First-principles data

At the GGA-PBEsol level, Sr4MgZnSb4 in Cm (remark: doubtful) shows a direction-averaged optical dielectric constant of 11.61 and an orientationally averaged refractive index in the long-wavelength limit of 3.407.
At the vdW-DF3-opt1 level, the (001) surface of InSeO3F in P-1 (6.5 Å film) (remark: doubtful: it includes the strain energy of another functional's geometry) shows an E_surf of 0.41 J m-2.
According to GGA-PBEsol, the (101̄0) facet of β-strontium cyanamide (6.8 Å slab) has an ionization potential of 5.04 eV.
According to GGA-PBEsol, the (110) facet of tetragonal Zr₅Zn in P4/mmm (8.9 Å slab) has a workfunction of 4.04 eV.